Task: estimate the PBE result for TaTlCl₆ [F4̄3m].
Answer: crystallographic density Dx 3.70 g/cm^3, decomposition energy ΔEd (compound minus competing phases) 9 meV per atom and cohesive energy (E_coh) 3.69 eV per atom

Task: estimate the r2SCAN result for Ag₃SbS₄ [P3₁21].
Answer: net spin moment 0.00 μ_B/atom

Q: What does DD-RSH-CAM with spin-orbit coupling give for AcLiTeF₂ [R3̄m]?
A: The calculated E_gap is 4.29 eV.

Task: estimate the r2SCAN result for BeLiSb [P6₃mc].
Answer: calculated minimum direct energy gap 1.51 eV